Y2Sr2O5 in P4/mmm
functional: MS2
remark: doubtful: it includes the strain energy of another functional's geometry
heat of formation: -3.2 eV atom⁻¹

Y2Ni3MnGe4 in P-4m2
functional: MACE-MPA-0 (machine-learned potential)
K0: 97 GPa